1. densified form of amorphous SiO<sub>2</sub>, reaction Si-O + HF → Si-F + H-O of one molecule with one Si-O bond, at one 1.64 Å bond picked for a low product, with the attacked Si bonded to 4 O, and the leaving O to 2 Si at an angle of 123° to the bond, in the product: r2SCAN+rVV10 (remark: the glass is a bond-switching model) separation between the Si under attack and the departing O 4.13 angstrom, Si(attacked)–F(molecule) distance 1.59 angstrom, distance between the F of the molecule and the transferred H 2.17 angstrom, r(leaving O···transferred H) 0.97 angstrom